Crystal, Case, Theory, Mixing energy relative to isostructural InGa2Se2S and InAl2Se2S sheets [meV per atom]
InAlGaSe2S, two-dimensional crystal, PBEsol, -8.683